HISS predicts that CdZnS₂ (Pna2₁) has a computed band gap of 3.2 eV.

SevenNet-0 (machine-learned potential) gives La₂Bi₂O₄TeSe (Pm) a formation energy of -2.0 eV per atom.

DFT-r2SCAN predicts that the (11-20) surface of LaCuS2 (P3m1) (6.1 Å film) has a mean distance to the nearest neighbour of 2.398 Å, a distance between the film's outermost nuclei of 4.333 Å and a shortest distance between two atoms of 2.222 Å.

PET-OMat-S (machine-learned potential) predicts that Zr₅Pt (Cmmm) has a volume of 21 Å³ per atom.

LAK predicts that Sb substituting for Sn (site 3 of 3) in Sn3Ge5 (Cm) (1 in 12) has a density of states within about 0.4 eV of the Fermi level of 0.157 states/eV per atom.

rev-vdW-DF2 gives a neutral arsenic monovacancy (VAs) (site 2 of 3) in La₂RuPt₃As₄ (P4̄m2) (relative to the pure elements, supercell of 30 atoms) (remark: doubtful: it includes the strain energy of another functional's geometry) a formation energy of 0.9 eV.

DFT-HSE06 predicts that the (010) surface of ScIn2GaN4 (C2/m) (4.8 Å film) has a computed band gap of 0.0 eV.

SevenNet-l3i5 (machine-learned potential) predicts that Fe₇Co (P6̄m2) has a formation energy of -0.1 eV per atom.

r2SCAN+SOC predicts that YZr5N6 (C2/m) has a computed band gap of 0.0 eV.

HLE17 gives the (110) surface of YRhPdZn (F-43m) (9.1 Å film) (remark: doubtful) a density of states within about 0.2 eV of the Fermi level of 0.491 states/eV per atom.

mBEEF predicts that CaTaNb₂O₈ (Cm) (remark: doubtful: it includes the strain energy of another functional's geometry) has an energy of mixing from CaNb3O8 and CaTa3O8 in the Cm structure of -4.658 meV/atom.

DFT-HSE06 gives the (1 1 0) surface of TiMnRhGe (F4̄3m) (10.5 Å thick layer) (remark: doubtful) a net magnetic moment of 0.3 μB per atom.

DFT-HSE06 gives Cs₂TiClBr₅ (I4mm) a lattice constant a of 7.720 Å, a lattice constant c of 10.92 Å, a density of 3.819 g/cm³, a mean distance to the nearest neighbour of 2.772 Å and a shortest distance between two atoms of 2.318 Å.

r2SCAN+D3(BJ) predicts that antimony replacing sulfur (SbS) (site 3 of 8) in NbSn₃S₈ (P3m1) (site fraction 1/24) has a density of states within about 0.4 eV of the Fermi level of 0.285 states/eV per atom.

BLYP gives a neutral Y-on-La antisite (site 1 of 3) in La5Y3Sb8 (R-3m) (32-atom cell, from the pure elements) (remark: doubtful: it includes the strain energy of another functional's geometry) a formation energy of -0.1 eV.

LAK gives a neutral Sn-on-Se antisite (site 2 of 2) in a sheet of Sn3S2Se4 (27-atom cell) (remark: doubtful) an ionization potential of 5.4 eV.